1. Ti<sub>5</sub>Co<sub>6</sub>Ni (space group Immm): r²SCAN average Ti Bader charge 1.34 e, average Co Bader charge -1.06 e, average Ni Bader charge -0.35 e